First-principles data

NiAs-type BaO [P63/mmc], N on O's site, in the growth that favours it most by r2SCAN with HSE06 band edges => ΔHf (EF = E_VBM + Eg/2) 1.34 eV
double perovskite Sr2NdTaO6, small electron polaron by r²SCAN => polaron self-trapping energy 0.13 eV, Ec − Et 0.87 eV, energy cost of the lattice distortion 0.74 eV
Ba5SrO6 [C2/m], (131) surface plane, outermost layer Ba5SrO6, subsurface Ba5SrO6, from the bulk band edges by HSE => valence band maximum below the vacuum level 4.0 eV
Au2O3 (gold(III) oxide) [Fdd2], vacant Au site by r2SCAN with HSE06 band edges (remark: further charges may be stable) => unpaired electron count at charge +1 2, unpaired electron count at charge 0 1, unpaired electron count at charge -2 1
V2Te2O9 [P21/c], Te-on-vanadium antisite defect, site multiplicity 4, Wyckoff letter e, coordinates -0.0 0.25 0.04 by HSE => charge-state transition level (+1/0) referenced to the VBM 1.97 eV, charge-state transition level (+1/0) under the CBM 1.27 eV, charge-state transition level (0/−1) referenced to the VBM 3.02 eV, charge-state transition level (0/−1) under the CBM 0.22 eV
ZnS [F-43m], Zr migration by the interstitial mechanism, zinc-blende, charge +2 by r²SCAN => three-dimensional migration energy 0.74 eV
Ba2VN3 [Cmce], K on Ba's site, site 8f at 0 0.06 0.15 by r2SCAN with HSE06 band edges (remark: further charges may be stable) => unpaired electron count at charge 0 1, unpaired electron count at charge -1 0.00
BiBO3 (bismuth orthoborate) [P21/c], Si atom occupying a B lattice site, in the growth limit that most favours this defect by r2SCAN with HSE06 band edges => formation energy in the +1 charge state with the Fermi level at the valence band maximum -0.71 eV, formation energy in the 0 charge state with the Fermi level at the valence band maximum 2.55 eV, formation energy in the -1 charge state with the Fermi level at the valence band maximum 6.04 eV
Ba3Sr4O7 [Immm], (001) surface plane, outermost layer half a plane of BaO, subsurface SrO by r²SCAN => azimuthally averaged tensile surface stress 0.7 N/m
alpha-alumina, vacant O site paired with a Cl atom occupying an O lattice site by HSE (remark: the host may rearrange around Cl_O–v_O(-1); the host may rearrange around Cl_O–v_O(-2); a lower state of Cl_O–v_O(-2) may be missing) => charge-state transition level (−1/−2) referenced to the VBM 7.96 eV, charge-state transition level (−1/−2) under the CBM 0.15 eV
La2Fe2I [P63/mmc], (10-13) surface plane, outermost layer I, subsurface LaFe by r2SCAN+rVV10 => surface formation energy 1.1 J/m²
L10 MnIr [P4/mmm], (001) surface plane, outermost layer half a plane of Mn, subsurface Ir by r²SCAN => azimuthally averaged tensile surface stress 0.1 N/m
BaTaF7 [Pa-3], W atom occupying a Ta lattice site by r2SCAN with HSE06 band edges => unpaired electron count at charge +1 0.00, unpaired electron count at charge 0 1, unpaired electron count at charge -1 2
YB2C2 [P4/mbm], (100) surface plane, outermost layer Y, subsurface B by r²SCAN => WF 2.7 eV
chalcopyrite beryllium silicon nitride, P atom occupying a Si lattice site, in the growth limit that most favours this defect by r2SCAN with HSE06 band edges => formation energy in the +1 charge state with the Fermi level at the valence band maximum -3.00 eV, formation energy in the 0 charge state with the Fermi level at the valence band maximum 1.79 eV
Zn4P6ON12 [I-43m], Pm atom occupying a Zn lattice site by r2SCAN with HSE06 band edges (remark: further charges may be stable) => full width at half maximum of the emission band at 300 K for hole capture at charge 0 0.69 eV
NiSnF6 [R-3], (10-14) surface plane, outermost layer half a plane of F, subsurface half a plane of F and NiSnF2 by r2SCAN+U => outward relaxation of surface F atoms relative to the slab center 0.00 Å
Sr2CuAl [R3m] by r2SCAN+rVV10 => strain ε of the layer when freed from the bulk 1.6 %, basal spacing of the crystal 8.06 Å, closest interlayer contact distance 4.61 Å
SmAuAl [Pnma], (101) surface plane, outermost layer Sm2Au, subsurface Al by r²SCAN => outward relaxation of surface Sm atoms relative to the slab center -0.07 Å, outward relaxation of surface Au atoms relative to the slab center -0.38 Å
Na2ZnV2O7 [P-421m], (101) surface plane, outermost layer O (out of 3 O), subsurface Na, 2 O (out of 3 O) and V by r²SCAN => calculated E_gap at the surface 2.99 eV
Ge2SiS4 [P21/c], (100) surface plane, outermost layer Ge, subsurface S by r2SCAN+rVV10 => azimuthally averaged tensile surface stress 0.0 N/m
marcasite-type iron diselenide [Pnnm], vacant Se site, in the growth limit that most favours this defect by r2SCAN with HSE06 band edges => ΔHf (EF = E_VBM + Eg/2) 3.12 eV
wurtzite-derived Mg2PN3, Al atom occupying a Mg lattice site by r2SCAN with HSE06 band edges (remark: further charges may be stable) => unpaired electron count at charge +1 0.00, unpaired electron count at charge 0 1
VCoP [Pnma], (210) surface, ending in P over V by r²SCAN => surface formation energy 2.1 J/m²
γ-yttrium disilicate, Cl atom occupying an O lattice site, site multiplicity 4, Wyckoff letter e, coordinates 0.29 0.55 0.14 by r2SCAN with HSE06 band edges => charge-state transition level (+1/−1) referenced to the VBM 5.20 eV, charge-state transition level (+1/−1) under the CBM 1.53 eV
Mn3B4 [Immm], (011) surface, ending in half a plane of Mn over Mn and B by r²SCAN => azimuthally averaged tensile surface stress 0.2 N/m
Y2WO6 (yttrium oxytungstate) [P212121], C atom occupying an O lattice site, 4a site, fractional coordinates 0.18, 0.64, 0.82, growth limit where the defect forms most readily by r2SCAN with HSE06 band edges (remark: further charges may be stable) => formation energy in the +4 charge state with the Fermi level at the valence band maximum -7.19 eV, formation energy in the +3 charge state with the Fermi level at the valence band maximum -4.41 eV, formation energy in the +2 charge state with the Fermi level at the valence band maximum -1.51 eV, formation energy in the +1 charge state with the Fermi level at the valence band maximum 1.54 eV, formation energy in the 0 charge state with the Fermi level at the valence band maximum 4.31 eV, formation energy in the -1 charge state with the Fermi level at the valence band maximum 7.84 eV
petedunnite (CaZnSi2O6), vacant O site, 8f site at (0.14, 0.25, 0.68) by DD-RSH-CAM (remark: further charges may be stable) => charge-state transition level (+2/0) referenced to the VBM 5.20 eV, charge-state transition level (+2/0) under the CBM 3.13 eV
YVO4 (yttrium orthovanadate) [Cmcm], Cl atom occupying an O lattice site, 8f site at (0, 0.26, 0.06) by HSE => charge-state transition level (+1/0) referenced to the VBM 3.00 eV, charge-state transition level (+1/0) under the CBM 1.88 eV
MnFe6Ga6 [Immm], isolated Mo impurity by r²SCAN (remark: it replaces Mn; with a chemical potential of -0.52 eV for the replaced atom) => enthalpy of solution from the pure element 0.19 eV
Ca19In8N7 [Fm-3m], neutral N vacancy, site 24e at 0.17 0 0, N-rich by r²SCAN => defect formation enthalpy ΔHf 3.0 eV
stannite Cu2HgGeS4 [I-42m] by r²SCAN => NN Ge–S separation 2.25 Å, NN Cu–S separation 2.30 Å, NN Hg–S separation 2.57 Å